First-principles data

Ti₂CuAl₃ (space group #156), gold-for-copper substitution, sublattice concentration 1/4 | LDA | mean density of states in a window of roughly ±0.4 eV centred on EF 0.712 states/eV per atom
IrRu3O8 (space group R-3) | v2-sregTM (remark: doubtful: the average over energy may be far from the value at the Fermi level itself, and can even change the other way) | mean density of states in a window of roughly ±0.4 eV centred on EF 0.484 states/eV per atom
hexagonal MnCoGe, silicon-for-germanium substitution, sublattice concentration 1/12 | PBEsol | mean density of states in a window of roughly ±0.4 eV centred on EF 0.787 states/eV per atom | spin polarization around the Fermi energy -12.35 % | net spin magnetization integrated over the cell 33.74 Bohr magnetons | largest local spin magnetic moment μ_spin 2.478 Bohr magnetons
CoAu₂CuSn₄ (space group #10), platinum-for-copper substitution, sublattice concentration 1/4 | GAM | mean density of states in a window of roughly ±0.4 eV centred on EF 0.492 states/eV per atom
SrPd₃P (space group #12), neutral palladium on the strontium site, periodic cell with 30 atoms | HSEsol | mean density of states in a window of roughly ±0.4 eV centred on EF 0.368 states/eV per atom
Pd7SnP2 (space group Fmmm) | WC | mean density of states in a window of roughly ±0.4 eV centred on EF 0.437 states/eV per atom
famatinite-type Cu₃AsSe₄, antimony-for-selenium substitution, sublattice concentration 1/16 | HSE06 | mean density of states in a window of roughly ±0.4 eV centred on EF 0.135 states/eV per atom
La5InTe4 (space group I4/m) | HSEsol | mean density of states in a window of roughly ±0.4 eV centred on EF 0.369 states/eV per atom
TaMo₃Se₇Te (space group #156), neutral molybdenum vacancy (site 3 of 3), periodic cell with 36 atoms | r2SCAN | mean density of states in a window of roughly ±0.4 eV centred on EF 0.446 states/eV per atom
PdAl2 (space group Fm-3m) | PBEsol | mean density of states in a window of roughly ±0.4 eV centred on EF 0.396 states/eV per atom
protactinium diphosphide (PaP₂) (space group #129), strontium-for-protactinium substitution, sublattice concentration 1/8 | r2SCAN (remark: doubtful) | mean density of states in a window of roughly ±0.4 eV centred on EF 0.569 states/eV per atom
Cd3SnPb2As3Sb3 (space group Cm) | r2SCAN | mean density of states in a window of roughly ±0.4 eV centred on EF 0.137 states/eV per atom | Voigt–Reuss–Hill shear modulus 16.50 GPa | Young's modulus E in the Hill approximation 43.77 GPa | mixing energy relative to CdSnAsSb and CdPbAsSb in the R3m structure -0.779 meV per atom | ν (Hill average) 0.327 | speed of sound (longitudinal, polycrystalline) 3.212 km/s
W5Cr3N8 (space group P3m1), C substituting for N (site 1 of 8), 12.5% C | HSE06 | mean density of states in a window of roughly ±0.4 eV centred on EF 0.307 states/eV per atom | spin polarization around the Fermi energy 1.45 % | net spin magnetization integrated over the cell 6.497 Bohr magnetons | largest local spin magnetic moment μ_spin 2.030 Bohr magnetons
WMoS₂Te₂ (space group #11), phosphorus-for-sulfur substitution (next to 3 W), sublattice concentration 1/8 | HISS | mean density of states in a window of roughly ±0.4 eV centred on EF 0.238 states/eV per atom
AgZn7Ga4 (space group P-3m1) | PBEsol | mean density of states in a window of roughly ±0.4 eV centred on EF 0.306 states/eV per atom
Cu₅AlP (space group #123), neutral copper vacancy (12-fold site), periodic cell with 28 atoms | OFR2 | mean density of states in a window of roughly ±0.4 eV centred on EF 0.335 states/eV per atom
La2FePdO6 (space group R-3), Pt substituting for Pd, 1 in 4 | HSE06 (remark: not the ground state) | mean density of states in a window of roughly ±0.4 eV centred on EF 0.065 states/eV per atom | spin polarization around the Fermi energy -100 % | net spin magnetization integrated over the cell 16 Bohr magnetons | largest local spin magnetic moment μ_spin 4.018 Bohr magnetons
Sc₄PAsBi₂ (space group #10), neutral scandium vacancy (next to 1 As, 3 Bi and 2 P), periodic cell with 32 atoms | mBEEF | mean density of states in a window of roughly ±0.4 eV centred on EF 0.310 states/eV per atom
BaRhCoSn₂ (space group #129) | optB86b-vdW | mean density of states in a window of roughly ±0.4 eV centred on EF 0.912 states/eV per atom
Mg₂Sc₂Au₂AgZn (space group #115) | r2SCAN | mean density of states in a window of roughly ±0.4 eV centred on EF 0.494 states/eV per atom
niobium diboride (NbB₂) (space group #164), vanadium-for-niobium substitution, sublattice concentration 1/18 | PBEsol | mean density of states in a window of roughly ±0.4 eV centred on EF 0.348 states/eV per atom
Mg₂HfPt₃ (space group #164), neutral magnesium vacancy (next to 3 Hf, 3 Mg and 8 Pt), periodic cell with 36 atoms | r²SCAN-L | mean density of states in a window of roughly ±0.4 eV centred on EF 0.457 states/eV per atom
Hf₂TiNi₄Si₄ (space group #71), neutral silicon vacancy (next to 2 Hf, 6 Ni and 1 Ti), periodic cell with 33 atoms | HSE12 | mean density of states in a window of roughly ±0.4 eV centred on EF 0.267 states/eV per atom
silver orthoarsenate (Ag₃AsO₄) (space group #218), mercury-for-silver substitution, with 8.33% mercury | rev-vdW-DF2 | mean density of states in a window of roughly ±0.4 eV centred on EF 0.069 states/eV per atom
ZrTaW₄ (space group #186) | r²SCAN+SOC | mean density of states in a window of roughly ±0.4 eV centred on EF 0.578 states/eV per atom
Ta2CrRu (space group Fm-3m) | HSE06 | mean density of states in a window of roughly ±0.4 eV centred on EF 0.179 states/eV per atom
In₂TeSe (space group #166) | HSE06 | mean density of states in a window of roughly ±0.4 eV centred on EF 0.411 states/eV per atom
SrAu₃Sn₂ (space group #12) | LDA | mean density of states in a window of roughly ±0.4 eV centred on EF 0.321 states/eV per atom
Ti3VN4 (space group Cmmm), neutral V vacancy, 32-atom cell | LDA | mean density of states in a window of roughly ±0.4 eV centred on EF 0.457 states/eV per atom
RhCo₂Al₄ (space group #166), neutral rhodium vacancy, periodic cell with 28 atoms | r²SCAN+rVV10 | mean density of states in a window of roughly ±0.4 eV centred on EF 0.601 states/eV per atom
MgRuAs (space group #62) | LAK | mean density of states in a window of roughly ±0.4 eV centred on EF 0.415 states/eV per atom
Hf₃Si (space group #223), tantalum-for-hafnium substitution, sublattice concentration 1/24 | PBEsol | mean density of states in a window of roughly ±0.4 eV centred on EF 1.068 states/eV per atom